First-principles data

GeSiO4 (C2, No. 5), at a pressure of 3 GPa / DFT (LDA) / computed minimum direct band gap: 4.734 eV
LiBiO3 (R-3) / DFT (PBEsol) / computed minimum direct band gap: 1.414 eV [experimental value: LiBiO3 (Pccn): optical gap 1.63 eV (diffuse reflectance)]
MgHgZnS3 (P3m1), -2.4% biaxial strain in the (0001) plane, other dimensions held / DFT (PBE) / computed minimum direct band gap: 1.048 eV
HfZrO4 (P-4m2), +0.5% biaxial strain in the (110) plane / PBE0 / computed minimum direct band gap: 6.716 eV
ZnCdTe2 (P3m1, No. 156) / HSE06@PBE / computed minimum direct band gap: 1.585 eV
FeLiN (P63mc, No. 186), +0.75% [0001] uniaxial strain / hybrid DFT (HSE06) / computed minimum direct band gap: 1.515 eV
cubic ZnSe, (001) plane strained biaxially by +0.5% / GW (G0W0@PBEsol) / computed minimum direct band gap: 2.011 eV [experimental value: unstrained ZnSe (zincblende, F-43m): band gap 2.67 eV]
Ge3Si (P-3m1, No. 164), -0.8% [0001] uniaxial strain / hybrid DFT (HSE06) / computed minimum direct band gap: 0.766 eV
rhombohedral MoS2 / GFN1-xTB (tight binding) (remark: doubtful: it relaxed to a cell whose proportions differ from the given one's by over 8%) / computed minimum direct band gap: 1.378 eV
Zn3SSeTe (Cm), -2.4% uniaxial strain along [010], other dimensions held / DFT (PBE) / computed minimum direct band gap: 0.964 eV
ZrS2 (P42/nmc, No. 137) / SCAN / computed minimum direct band gap: 1.256 eV
cubic InP (F-43m, No. 216), (001) plane strained biaxially by +2% / SCAN / computed minimum direct band gap: 0.518 eV [experimental value: unstrained InP (cubic (-43m), F-43m): band gap 1.35 eV]